DFT results

HSE06 + transition-state theory with a kT/h prefactor gives an O vacancy near the interface of amorphous HfO2 on amorphous In2O3 (2.4 Å into the amorphous In2O3 from interface 1, total charge 0, reaction: the O vacancy + H2 → 2 H on its cations) (remark: one path at one site in one model; a route with other bond changes is lower; an end point may not be fully relaxed; may include a change elsewhere in the stack; not checked against measurements) a zero-point-corrected log10 of the reverse reaction rate in s⁻¹ at 125 °C of 2.2 and a zero-point-corrected log10 of the reverse reaction rate in s⁻¹ at 400 °C of 6.8.
transition-state theory on optB88-vdW//r2SCAN+rVV10 predicts that the reaction Hf(NO3)4 → HfN4O12* (with its ring open) at a full inhibitor layer of aniline (bound by aniline → C6H6N* + ½ H2; 2.0 per nm²) on bare W(110) (1.48 nm² cell, gas at 10 Pa) (remark: not checked against measurements; from a constrained structure, not a true saddle; other bonds change too; with estimated vibrations) has a log10 of the net rate per site in s⁻¹ at 150 °C, ignoring competing reactions of 4.1, a log10 of the net rate per site in s⁻¹ at 250 °C, ignoring competing reactions of 4.0 and a log10 of the net rate per site in s⁻¹ at 350 °C, ignoring competing reactions of 4.0.
r2SCAN+rVV10 predicts that the etch step F(g) → F (on its neighbour Si), with the surface's Si-Si parted (the first reaction of F• near the Si-Si back bond of (*Si)2SiCl2; once the site has reacted with 1 Cl2) on Si(111) with one Cl on each top Si atom (lateral cell area of 1.15 nm²) (remark: an adsorbed atom starts beneath the surface; includes the strain of a crowded layer) has a bond length of the newly formed Si–F bond in the product state of 1.61 Å.
r2SCAN+rVV10 predicts that a C atom (in C4F6; bonded to 2 F and C, and to C of the surface) of reacted hexafluorobutadiene (turned into C5H3F6 (with CH3 from the slab, on Si)) on trimethylsilylated α-cristobalite SiO2(101) (2.4 OSiMe3/nm², 2.4 OH/nm²) (coverage 0.61 × 10¹⁴ cm⁻²) (remark: one of several forms of this termination; other products may be lower) has a C–F bond length of 1.38 Å, a C–C bond length of 1.53 Å, a C–C bond distance to the substrate surface of 1.50 Å and a height h above the top non-H atom of the adsorbate-free slab of -0.8 Å.
HSE06 on r2SCAN geometries predicts that an O atom (bonded to 3 Ga; 2.76 Å from the defect) at an O vacancy holding one H (charge +1; as H on metal; the missing O was bonded to 2 Ga and 1 Zn; nearest metals Zn at 1.9 Å, Ga at 2.1 Å, Ga at 2.2 Å, Ga at 3.2 Å and Zn at 3.2 Å) in a-GaZnO (Ga:Zn = 1:1) (remark: such values missed their lab check; a learned potential made the glass) has a ¹⁷O quadrupole coupling C_Q (eQV_zz/h) of 6.53 MHz.
rev-vdW-DF2 predicts that the reaction Ti(N(CH3)2)2Cl2* + H* → Ti(N(CH3)2)Cl2* + HN(CH3)2* on N/Ti-terminated TiN(100) (remark: this method missed its lab check; the saddle is only one stage's, and another may be higher; DFT didn't follow the whole path) has an Ea relative to separately adsorbed reactants of 1.36 eV.
RPBE on rescaled r2SCAN geometries gives a free-standing (100) slab, 0.46 nm thick, of cubic zirconium nitride in No. 225 (2-layer slab at 300 K, current in the [011] direction) (remark: not checked against measurements) a ballistic conductance per unit width at E − EF = -0.2 eV of 6.64 G₀/nm, a ballistic conductance per unit width at E − EF = -0.1 eV of 7.31 G₀/nm, a ballistic conductance per unit width at E − EF = +0.1 eV of 8.18 G₀/nm and a ballistic conductance per unit width at E − EF = +0.2 eV of 8.56 G₀/nm.
scalar-relativistic ωB97M-V predicts that an isolated pair of neutral Sn and Ba atoms (lowest electronic state found, head-on collision, by centre-of-mass energy) (remark: not checked against measurements) has a r_min at 1 eV of 2.384 Å, a r_min at 3 eV of 2.195 Å, a r_min at 10 eV of 1.921 Å, a r_min at 30 eV of 1.631 Å, a r_min at 100 eV of 1.294 Å and a r_min at 300 eV of 1.012 Å.
r2SCAN+rVV10 predicts that one tungsten atom on free-standing monolayer 1H-MoTe2 with one molybdenum vacancy (remark: not checked against measurements; leaving the opening costs more) has an energy barrier for passing through the monolayer from its lowest-energy site of 7.60 eV.
rev-vdW-DF2 gives the PF2/Mo(110) adsorption system a shortest adsorbate-to-substrate P–Mo bond distance of 2.40 Å and a d(F–P) in the adsorbate of 1.64 Å.
r2SCAN+rVV10//rev-vdW-DF2 predicts that the Al–I bond cleavage AlI* → Al* + I* on the Al/Sc-terminated (111) face of Al3Sc (remark: the same calculation in rev-vdW-DF2 missed its lab check) has a barrier height from the adsorbed reactant to the transition state of 0.21 eV and an apparent activation barrier, referenced to the gas-phase reactant of -2.43 eV.
detailed balance with unit sticking on rev-vdW-DF2 gives SiBr3Cl on (110)-oriented tetragonal MoSi2 with a mixed Mo/Si terminating layer (remark: this method missed its lab check on binding energies) a log10 of the thermal desorption rate constant k_des in s⁻¹ at 200 °C of -8.9, a log10 of the thermal desorption rate constant k_des in s⁻¹ at 300 °C of -4.5 and a log10 of the thermal desorption rate constant k_des in s⁻¹ at 400 °C of -1.4.
r2SCAN+rVV10 gives one Sb atom on a free-standing 1H-MoSe2 sheet missing one complete MoSe_6 trigonal prism (as adsorbed, periodic sheet model with 74 atoms) a HOMO energy relative to the vacuum level on the atom's side of -5.37 eV and an E_LUMO vs. vacuum level on the side with the atom of -5.15 eV.
PBE0-D3(BJ) predicts that gaseous WCl5Br has a total dipole moment of 0.29 D, an orbital energy of the HOMO of -8.76 eV, a calculated E_LUMO − E_HOMO of 3.63 eV, a zero point energy of 20.1 kJ/mol, a standard molar entropy at 298 K of 439 J/(mol K) and a harmonic frequency of the mode with the highest IR intensity of 374 cm⁻¹.
PBE0-D3(BJ) gives the gas-phase reaction InCl2(OEt) → InCl2 + OEt (remark: not checked against measurements) a BDE at 298 K of 262.3 kJ/mol and a ΔS(298 K, 1 bar) for the reaction of 180 J/(mol K).
ωB97M-V/C-PCM//B3LYP-D4 gives the aqueous cleavage of the Si-O bond of Si(CH3)3-OSiH3 (a cluster model of a low-k organosilicate) by HF2⁻ with NH4⁺ (3 further explicit waters, etchant at 1 mol/L, its parts already together, direct path with no adduct) (remark: this method missed its lab check; the change with temperature is unreliable) a per-bond log10 TST rate (rate in s⁻¹) for 1 M preassociated etchant at T = 80 °C of -1.4.
RPBE predicts that Cu segregant at the N-terminated Rh(111)/TiN(111) coincidence interface (one impurity atom per 1.00 nm², near-coincidence match of 16:13 surface cells, in-plane rotation 13.9°, misfit accommodated by straining TiN -0.4% and -0.4%) (remark: the same calculation in r2SCAN missed its lab check; an idealized interface, with no sites tried inside the TiN) has a Rice-Wang strengthening energy per solute atom (positive = strengthening, negative = embrittling), solute remaining on the Rh surface of 0.06 eV.
HSE06 (partly with r2SCAN force constants) + T-matrix and Boltzmann transport gives Si_{i} in cubic boron arsenide in No. 216 (1E20 defects/cc, defect charge +2, free-carrier scattering off) (remark: the same calculation in r2SCAN missed its lab check on dopants that give free carriers; from a small supercell, whose images affect the defect strongly) an average phonon-defect scattering rate at 1.5 THz of 0.24 ns⁻¹, an average phonon-defect scattering rate at 2 THz of 0.85 ns⁻¹, an average phonon-defect scattering rate at 3 THz of 7.0 ns⁻¹, an average phonon-defect scattering rate at 4 THz of 75 ns⁻¹, an average phonon-defect scattering rate at 6 THz of 120 ns⁻¹ and an average phonon-defect scattering rate at 8 THz of 92 ns⁻¹.
HSE06 on r2SCAN geometries gives an In atom (neighbours O at 2.11, 2.19, 2.19, 2.26, 2.29 and 2.35 Å; nearest metal Ga at 3.12 Å; 4.2 Å from the defect) at an O vacancy holding one H (charge 0; as H on metal; the missing O was bonded to 1 In and 2 Ga; nearest metals In at 1.7 Å, Ga at 1.8 Å, In at 2.7 Å, Ga at 2.8 Å and Ga at 3.3 Å) in amorphous mixed oxide of indium, gallium and zinc in the atomic proportions 1:2:1 (remark: a learned potential made the glass; it may ionize in a larger cell; this form is never the stable one in HSE06) a Ns↑ − Ns↓ in the atom's PAW sphere of 0.005 electrons, a np↑ − np↓ within the atomic PAW sphere of 0.002 electrons and an on-site d spin population (PAW sphere) of 0.000 electrons.
PBE0-D3(BJ) predicts that the gas-phase reaction SiMe3(NC4H8) + H2O → SiMe3(OH) + pyrrolidine (NC4H8: pyrrolidino) has a transition-state imaginary wavenumber (magnitude) of 526 cm⁻¹, a length of the O-H bond being cleaved at the first-order saddle point of 1.354 Å, a length of the Si-N bond being cleaved at the first-order saddle point of 1.884 Å, a dTS(N-H), forming bond of 1.144 Å and a dTS(Si-O), forming bond of 2.194 Å.
ωB97M-V//r2SCAN+rVV10 gives GeH4 on the clean bixbyite In2O3(111) surface (molecularly adsorbed at 0.56 per nm²) (remark: not checked against measurements; at best metastable, as a reacted form is lower in r2SCAN+rVV10) an adsorption energy (negative if bound) of -0.46 eV.
transition-state theory on r2SCAN+rVV10 with RPBE's prefactor gives a single Cu adatom at a B step (with a triangular microfacet) of Co(0001) (remark: this method missed its lab check on barriers; the prefactor is assumed, and may be tenfold off; only a scale, as the barrier is under 3 kT) a step-down rate per path via exchange with a step-edge atom at 250 °C of 8.8e+10 s⁻¹ and a step-down rate per path via exchange with a step-edge atom at 400 °C of 1.7e+11 s⁻¹.
rev-vdW-DF2 predicts that the reaction RuCp2* → Ru(Cp)* + (Cp)* on Ru(0001) precovered with 10.1 O per nm² (simulation cell of 1.59 nm² in the surface plane) (remark: this method missed its lab check on clean surfaces' barriers; includes a transfer of charge that depends on the cell, and is probably overstated; DFT didn't follow the whole path) has a barrier height from the adsorbed reactant to the transition state of 2.02 eV.
r2SCAN meta-GGA predicts that an O atom (neighbours Zn at 1.86 Å (which has 3 O), In at 2.21 Å (6 O), In at 2.22 Å (5 O), In at 2.29 Å (5 O); 2.74 Å from the defect) at an O vacancy (charge +1; the missing O was bonded to 3 In and 1 Zn; nearest metals In at 2.0 Å, Zn at 2.1 Å, In at 2.3 Å, In at 2.3 Å and In at 3.7 Å) in amorphous mixed oxide of indium, gallium and zinc in the atomic proportions 2:1:1 (remark: a learned potential made the glass; it may ionize in a larger cell; this form is never the stable one in HSE06) has a Ns↑ − Ns↓ in the atom's PAW sphere of 0.008 electrons and a np↑ − np↓ within the atomic PAW sphere of 0.046 electrons.
DFT (PBEsol) gives Fe_{Al} in CsCl-type nickel monoaluminide (remark: not checked against measurements) a relaxation volume of -1.3 Å3, a site-projected magnetic moment at the solute, μ_solute of 2.7 μB, a defect-induced change in total magnetic moment of 3.5 μB, a strain derivative of the formation energy under tensile biaxial strain in the (001) plane of 10 meV/% and a strain coefficient of the formation energy for uniaxial stress along [100], tension positive of 3 meV/%.
ωB97M-V//ωB97X-D3(BJ) gives the reactant complex of the gas-phase ligand exchange Al(CH3CH(CH3)O)(CH3)2 + Zn(C2H5)2 → Al(C2H5)(CH3)2 + Zn(CH3CH(CH3)O)(C2H5) (in the singlet electronic state) (remark: not checked against measurements) a H_rel (298 K, separated reactants as zero) of -54.5 kJ/mol.
ωB97M-V//ωB97X-D3(BJ) predicts that the gas-phase dissociation HfCl3(OiPr) → HfCl2(OiPr) + Cl (remark: not checked against measurements) has a bond dissociation energy at 0 K of 5.32 eV.
r2SCAN meta-GGA gives O diffusion along the Σ11 [1-10] symmetric tilt boundary with a (113) boundary plane in fcc Rh (remark: this method missed its lab check) an energy barrier for interstitial oxygen migration parallel to [1-10] of 0.75 eV and an energy barrier for interstitial oxygen migration parallel to [33-2] of 1.48 eV.
HSE06 hybrid DFT gives Cu_{Si} in sinoite (disilicon dinitride oxide) (charge -1, spin 1, about C1 symmetry, nucleus: Si with 1 O at 1.63 Å and 3 N at 1.69 to 1.74 Å, 3.14 Å from the atom with the most spin) (remark: the isotropic part lacks core polarization) an isotropic HFCC of ²⁹Si of 6.47 MHz and an anisotropic ²⁹Si hyperfine constant b (A∥ = a + 2b) of -0.67 MHz.
HSE06 on r2SCAN+rVV10 geometries predicts that HfO2 (polar orthorhombic Pca2₁) doped with Mg on 3.12% of the cation sublattice and charge-balanced by vacancies on 1.56% of O sites ((111) layer under equibiaxial strain of -2%, one Hf31MgO63 special quasi-random cell, domain-wall-free switching through Pbcm with oxygen displaced across the cation layers) (remark: not checked against measurements) has a ΔEsw (switching barrier) of 170.7 meV per formula unit.
r2SCAN+rVV10 gives initially clean amorphous Al2O3 with 0.9 O atoms per nm² each replaced by 2 F (lateral cell area of 1.11 nm²) (remark: a rebuilt layer, which a real surface needn't reach; one patch of a glass that a learned potential made; the slab may be too thin) a no. of broken back bonds (whole cell) of 2.
r2SCAN meta-GGA predicts that an O atom (neighbours Ga at 1.79 Å (which has 4 O), Ga at 1.80 Å (3 O); 2.81 Å from the defect) at an O vacancy holding one H (charge -1; as H on metal; the missing O was bonded to 2 In, 1 Ga and 1 Zn; nearest metals Ga at 1.7 Å, Zn at 2.6 Å, In at 2.6 Å, In at 3.0 Å and Zn at 3.4 Å) in InGaZnO4 in a low-density amorphous state at 4.75 g/cm³ (remark: such values missed their lab check; a learned potential made the glass; it may ionize in a larger cell; metals trap two of the electrons, and in HSE06 such forms are almost never as stable as charge +1; includes a lasting rearrangement of the glass) has a ¹⁷O quadrupole coupling C_Q (eQV_zz/h) of -6.45 MHz and a quadrupolar asymmetry parameter ηQ of 0.62.